Computed values

Q: What does harmonic transition-state theory on optB88-vdW//rev-vdW-DF2 give for RhCl(PF₃)₂* + B* -> Rh(PF₃)₂* + BCl* on Rh (100) (remark: the same calculation in rev-vdW-DF2 missed its lab check on barriers; a bond is so stretched that an adsorbate may be little more than its pieces; the barrier may be far too high, as the path may not begin at the reactant's lowest pose)?
A: The log10 of the forward rate constant in s⁻¹ (200 °C, per site at unit coverages) is 2.9, the log10 of the forward rate constant in s⁻¹ (300 °C, per site at unit coverages) is 4.6 and the log10 of the forward rate constant in s⁻¹ (400 °C, per site at unit coverages) is 5.8.

Q: What does r2SCAN on r2SCAN+rVV10 geometries give for an F atom (bonded to Ti of the surface; one of 2 alike) of reacted F2 (split into 2 × F (on Ti)) on hydroxyl-covered anatase TiO₂(001) with a terminal OH density of 4.7 × 10¹⁴ cm⁻² (0.78 nm⁻² coverage) (remark: the real surface's full reconstruction is left out; other products may be lower)?
A: The Bader charge of F (ground state) is -0.61 e, the Bader charge of F (with the core hole, counting its charge) is 0.05 e and the adsorbate's gain of Bader electrons with the core hole (which overstates the charge transfer) is 0.33.